{"compound": "Mg3RhGa2", "space_group": "No. 71", "system": "(010) face, 8.8 Å film", "method": "WC", "work function [eV]": 3.82}
{"compound": "Ga4Al4TeSe7", "space_group": "No. 156", "system": "Zn incorporated on the Ga sublattice (site 2 of 4), 1 in 16", "method": "r2SCAN+rVV10", "remark": "doubtful: it includes the strain energy of another functional's geometry", "substitution energy [eV]": 0.88}
{"compound": "anti-ReO3-type Na3N", "system": "C incorporated on the N sublattice, 1 in 8", "method": "r2SCAN", "density of states within about 0.4 eV of the Fermi level [states/eV per atom]": 0.598}
{"compound": "In3BAs2Sb2", "space_group": "No. 8", "system": "(010) face, 10.5 Å film", "method": "r2SCAN", "ionization energy [eV]": 4.91}
{"compound": "MgAlInTe4", "space_group": "No. 40", "method": "WC", "calculated band gap [eV]": 1.02}
{"compound": "TiRuNiAl", "space_group": "No. 47", "system": "Au incorporated on the Ru sublattice, 1 in 8", "method": "vdW-DF2", "density of states within about 0.4 eV of the Fermi level [states/eV per atom]": 0.737}
{"compound": "BaHBr2", "space_group": "No. 10", "method": "r2SCAN", "calculated band gap [eV]": 5.20}
{"compound": "GeBiSbTe4", "space_group": "No. 3", "system": "neutral Te self-interstitial, 28-atom cell, from the pure elements", "method": "HSE06", "remark": "doubtful: it includes the strain energy of another functional's geometry", "formation energy [eV]": 0.77}
{"compound": "Sc3FeC4", "space_group": "No. 71", "system": "(100) face, 5.0 Å film", "method": "r2SCAN+rVV10", "remark": "doubtful: it includes the strain energy of another functional's geometry", "surface energy [J/m²]": 2.48}
{"compound": "EuHg3", "space_group": "No. 194", "method": "r2SCAN", "remark": "not the ground state; without LO-TO splitting", "highest zone-center phonon [cm⁻¹]": 103}
{"compound": "SrCa3Si2", "space_group": "No. 26", "method": "HSE06", "calculated band gap [eV]": 0.84}
{"compound": "RbCl3", "space_group": "P-1", "system": "S substituting for Cl (site 2 of 3), 1 in 18", "method": "WC", "net spin moment of the cell [μB]": 1, "largest spin moment on one atom [μB]": 0.641}